Computed values

Crystal; System; Functional; Remark; Result
Si(111) surface with each topmost Si atom bonded to one H atom; etch step (*Si)GeHCl2 + HCl(g) → *SiH + GeHCl3(g) (HCl breaking the last Ge-Si back bond), 1.15 nm² slab model; r2SCAN+rVV10; -; length of the newly formed Si–H bond in the product 1.50 angstrom
Si0.5Ge0.5(100)-(2×1) surface, each dimer atom capped by one H; etch step H(g) → H (on its neighbour Si), with the surface's Si-Si parted (the first reaction of H• near the Ge-Si dimer bond of (*Ge)2(*SiH)GeH), A = 1.22 nm² per surface cell; r2SCAN+rVV10; one random arrangement of the alloy; length of the newly formed Si-H bond in the product 1.50 angstrom